Calculated properties

When the band of the O-H stretch of hydrogen-bonded OH bonded to Si (one mode per cell) at the reacting site after the step O-Hf(C5H5)(NMe2)(OH)* + H2O → O-Hf(C5H5)(OH)2* + HNMe2 (earlier: HfCp(NMe2)3 binds at O-H and loses NMe2 as HNMe2, then H2O replaces the grafted group's NMe2 with OH, releasing HNMe2) on α-cristobalite SiO₂(101) slab bearing 4.9 single silanols (≡Si-OH) per square nanometer of surface (cell area 1.6 nm²) is calculated with r2SCAN+rVV10 (remark: not checked against measurements; the product may have lower forms), the infrared intensity (per cell, field normal to the surface) is 180 km/mol.